Calculated properties

C13H14Cl2N4OZn (space group P2/c) / r2SCAN+rVV10 / slope of Eg versus pressure: -101 meV/GPa / theoretical band gap volume deformation potential: 1.46 eV / theoretical rate of change of the minimum vertical gap with the natural logarithm of volume: 1.49 eV / incompressibility K: 14.4 GPa